Calculated properties

LiSbS2 [C2/c] by PBEsol → S–neighbour distance averaged over the 6 closest atoms 2.700 Å